Computed values

Q: What does PBEsol give for Si segregant at the coincidence interface between Rh(111) and β-Si3N4(0001) (one solute atom per 1.56 nm², matched at 25:3 surface cells, rotated by 30°, Si3N4 strained by 2% and 2%) (remark: the same calculation in r2SCAN missed its lab check; an idealized interface, with no sites tried inside the Si3N4; includes a transfer of charge that parted faces wouldn't have)?
A: The ΔW_sep per solute atom (Rice-Wang), solute on the Si3N4 fracture surface, negative for embrittlement is 2.33 eV.

Q: What does RPBE give for Ag impurity at the Σ5 (310)[001] symmetric tilt grain boundary in face-centered cubic Cu (one solute atom per 0.81 nm²) (remark: only its sign in r2SCAN was checked against measurements)?
A: The change in ideal work of separation per segregant atom, Rice-Wang thermodynamic model, segregant remaining at its as-fractured site (negative if embrittling) is 0.06 eV.

Q: What does r2SCAN give for Cl in the Σ5 (001) twist grain boundary of FCC Rh (one solute atom per 0.72 nm²) (remark: only its sign was checked against measurements)?
A: The Rice-Wang strengthening energy per solute atom (positive = strengthening, negative = embrittling), solute in its most stable site on either fracture surface is -3.73 eV and the change in the Griffith work of interfacial separation due to the solute (most stable site on either fracture surface) is -0.83 J/m².

Q: What does PBEsol give for Ti substituting on the Si site at the (211) twin interface in C11b-type WSi2 (one solute atom per 0.85 nm²) (remark: not checked against measurements)?
A: The change in ideal work of separation per segregant atom, Rice-Wang thermodynamic model, segregant remaining at its as-fractured site (negative if embrittling) is 1.31 eV.

Q: What does RPBE give for H at the Σ11 symmetric tilt grain boundary of bcc Mo with boundary plane (113) and tilt axis [1-10] (one solute atom per 0.99 nm²) (remark: only its sign in r2SCAN was checked against measurements)?
A: The Rice-Wang strengthening energy per solute atom (positive = strengthening, negative = embrittling), solute in its most stable site on either fracture surface is -0.65 eV.

Q: What does RPBE give for zinc segregated at the Mo(001)∥TiN(001) coincidence interface (one solute atom per 0.79 nm², matched at 8:9 surface cells, rotated by 45°, TiN strained by -0.7% and -0.7%) (remark: the same calculation in r2SCAN missed its lab check; an idealized interface, with no sites tried inside the TiN)?
A: The ΔW_sep per solute atom (Rice-Wang), solute on the TiN fracture surface, negative for embrittlement is 1.97 eV.

Q: What does r2SCAN give for O segregated to the coincidence interface between Mo(110) and Si-terminated 3C-SiC(111) (one solute atom per 0.84 nm², matched at 6:5 surface cells, rotated by 19.5°, SiC strained by 2.3% and 0.2%) (remark: this method missed its lab check; an idealized interface, with no sites tried inside the SiC; includes a transfer of charge that parted faces wouldn't have)?
A: The ΔW_sep per solute atom (Rice-Wang), solute on the SiC fracture surface, negative for embrittlement is -1.23 eV and the W_sep(segregated) − W_sep(clean) per unit area, solute on the SiC fracture surface is -0.23 J/m².

Q: What does RPBE give for an interstitial H atom at the Σ5 (310)[001] symmetric tilt boundary of L1₂ Al3Sc (one solute atom per 1.06 nm²) (remark: not checked against measurements)?
A: The Rice-Wang strengthening energy per solute atom (positive = strengthening, negative = embrittling), solute in its most stable site on either fracture surface is -0.46 eV.